{"compound": "Nb3GaN", "space_group": "Cmcm", "method": "optPBE-vdW", "near-Fermi-level density of states (DOS, window half-width ≈ 0.2 eV) [states/eV per atom]": 0.492}